First-principles data

crystal; symmetry; method; formation enthalpy [eV/atom]
AgHfBS₄; No. 63; r2SCAN meta-GGA; -0.82